Crystal, System, Functional, DOS near EF (about ±0.4 eV) [states/eV per atom]
gamma-titanium aluminide, "Si_{Al}, substituted fraction x = 1/16", PBEsol, 0.840